Within r²SCAN, a Ga atom (bonded to 4 O; 3.65 Å from the defect) at an O vacancy (charge 0; the missing O was bonded to 2 In, 1 Ga and 1 Zn; nearest metals Ga at 2.0 Å, Zn at 2.5 Å, In at 2.6 Å, In at 2.9 Å and Zn at 3.3 Å) in low-density amorphous InGaZnO4 (4.75 g/cm³) (remark: such values missed their lab check; a learned potential made the glass; the sign means little, as η is near 1) is found to have a ⁷¹Ga C_Q of 20.0 MHz and an asymmetry η_Q of the quadrupole coupling tensor of 0.97. The reaction HBr(g) → Br(surface) + 1/2 H2(g) on Br/NiAl(110) with 17.3 Br atoms nm⁻² adsorbed on the originally clean surface (0.92 nm² cell) was studied in rev-vdW-DF2//r2SCAN+rVV10 (remark: r2SCAN+rVV10 missed its lab check; a rebuilt layer, which a real surface needn't reach), where its mean reaction energy between zero coverage and this coverage equals -0.84 eV. The reaction O-H* + GaMe3 → O-GaMe2* + CH4 (first ligand exchange) on Ge(100)-(2×1), with one OH and one H on each dimer, and every OH on the same side of the row (1.28 nm² cell) was studied in transition-state theory on rev-vdW-DF2//r2SCAN+rVV10 (remark: r2SCAN+rVV10 missed its lab check on barriers), where its log10(rate/s⁻¹) per free site from the gas at 1 Torr, 100 °C equals -0.2, its log10(rate/s⁻¹) per free site from the gas at 1 Torr, 200 °C equals -0.2, its log10(rate/s⁻¹) per free site from the gas at 1 Torr, 300 °C equals -0.2, its log10(rate/s⁻¹) per free site from the gas at 1 Torr, 400 °C equals -0.1, its log10 k_ads→TS (k in s⁻¹) at 100 °C equals 1.8 and its log10 k_ads→TS (k in s⁻¹) at 200 °C equals 4.1. the gas-phase dissociation InH2Cl → InHCl + H was studied in CCSD(T)//ωB97X-D3(BJ) (remark: not checked against measurements), where its bond cleavage energy at 0 K equals 2.94 eV. MoO2Cl2 adsorbed on a full inhibitor layer of trimethoxy(phenyl)silane (bound by SiPh(OMe)3 → SiC9H13O3* + ½ H2; 1.3 per nm²) on bare Mo(110) (1.54 nm² cell) was studied in transition-state theory on rev-vdW-DF2//r2SCAN+rVV10 (remark: not checked against measurements; with estimated vibrations), where its Arrhenius activation energy for molecular desorption (400 °C) equals 4.16 eV, its log10[k_des,mol (s⁻¹)] at 250 °C equals -21.9, its log10[k_des,mol (s⁻¹)] at 400 °C equals -13.0 and its log10[k_des,mol (s⁻¹)] at 550 °C equals -7.3. Within PBEsol on HSE06 geometries, the point defect Fe_Zr in m-ZrO2 (charge +2, spin 3, about C1 symmetry) (remark: not a gapped ground state in this method) is found to have an integrated spin density summed over all Fe sites of 3.20 electrons, an integrated spin density summed over all O sites of 2.81 electrons and an integrated spin density summed over all Zr sites of -0.01 electrons. the reaction AlH3(N(CH3)3)(g) + 1/2 [RhCl(CO)2]2(g) → Rh(s) + AlCl(g) + N(CH3)3(g) + 2 CO(g) + 3/2 H2(g) was studied in CCSD(T) with measured sublimation enthalpies, where its Δ_rH(298 K) equals 1.42 eV. Within harmonic transition-state theory on rev-vdW-DF2, N(CH3)2* + N2H4* → HN(CH3)2* + NH2NH* on TiN(100) (N/Ti termination) (remark: this method missed its lab check on barriers; a lower minimum than the products' lies just after the saddle) is found to have a log10 of the reverse rate constant in s⁻¹ at 300 °C, per site at unit coverages of 11.1. Within RPBE//rev-vdW-DF2, adsorbed layer of B atoms on Ru(10-11) (0.93 nm² cell) is found to have an average formation energy per adsorbed species at 1.1 per square nanometre, relative to BH3 and H2 in the gas phase of -1.93 eV, an average formation energy per adsorbed species at 4.3 per square nanometre, relative to BH3 and H2 in the gas phase of -1.73 eV, an average formation energy per adsorbed species at 7.6 per square nanometre, relative to BH3 and H2 in the gas phase of -1.52 eV, an average formation energy per adsorbed species at 11.9 per square nanometre, relative to BH3 and H2 in the gas phase of -1.32 eV, an average formation energy per adsorbed species at 15.1 per square nanometre, relative to BH3 and H2 in the gas phase of -1.24 eV and an average formation energy per adsorbed species at 17.3 per square nanometre, relative to BH3 and H2 in the gas phase of -1.21 eV. Within r2SCAN with HSE06 band edges, the point defect Fe_i in bixbyite In2O3 (Ia-3) (remark: a lower state may be missing; less sure for a partly filled d or f shell; an unsure finite-size correction; the host's gap may be too narrow) is found to have a (3+/2+) defect level above the top of the valence band of 1.51 eV and a (3+/2+) defect level below the bottom of the conduction band of 1.09 eV. The reaction O-H* + RuCpEt(CO)2 → O-RuEt(CO)2* + CpH (RuCpEt(CO)2 = dicarbonyl(cyclopentadienyl)(ethyl)ruthenium) on non-crystalline Ta2O5 with 4.7 surface OH groups per square nanometer (1.27 nm² cell) was studied in rev-vdW-DF2//r2SCAN+rVV10 (remark: r2SCAN+rVV10 missed its lab check on barriers; one patch of a glass that a learned potential made; the slab has a lower form), where its activation barrier relative to the adsorbed state equals 1.40 eV and its ΔE_TS (vs. separated reactants) equals 0.41 eV. Within RPBE, SiO2 (P3_121) (α-quartz structure, in shear on (11-20) along [0001], other stresses relaxed) (remark: the indices depend on the axes' setting, which may be turned 180° about c from the usual one; past the peak, where the crystal may have given way) is found to have a Cauchy shear stress τ under 32.4% shear deformation of 12.7 GPa.